With DFT (r2SCAN), we obtain for an In atom (bonded to 5 O at 2.08 to 2.41 Å) in low-density a-InGaZnO4 model with ρ = 4.75 g·cm⁻³ (melt-quench model no. 8, without defects) (remark: such values missed their lab check, which had only other elements; a learned potential made the glass) a QCC C_Q for In-115 of -159 MHz and an asymmetry parameter of the nuclear quadrupole interaction of 0.29.